r²SCAN+rVV10 run on In2SbP2F12Cl3 (P1) finished: modulus of elasticity in shear = 4 GPa, Young's modulus = 11 GPa
DFT-PBEsol run on NiV4B4 (Immm) finished: modulus of elasticity in shear = 198 GPa, Young's modulus = 480 GPa